| Compound | Symmetry | Case | Method | Remark | Result |
|---|---|---|---|---|---|
| zinc-blende gallium arsenide | F-43m | interstitial Ti atom, total magnetic moment 2 μB for q = +2 and 3 μB for q = +1 | r²SCAN | such barriers missed their lab check, and real ones can be far lower | electron capture barrier Eb (classical, CCD, initial charge state q = +2) 0.71 eV; Marcus barrier for electron capture in charge state +2 0.69 eV; Marcus barrier height for hole trapping at the defect with charge +1 0.10 eV |
| β-gallium oxide | C2/m | substitutional S impurity at the O site, O site with Ga coordination number 3 and average bond distance 1.91 Å, supercell moment 1 μB for charge +1, 0 μB for charge 0 | HISS | one charge is never the lowest (negative U); such barriers missed their lab check, and real ones can be far lower | electron capture barrier Eb (classical, CCD, initial charge state q = +1) 1.51 eV; Marcus barrier for electron capture in charge state +1 1.62 eV |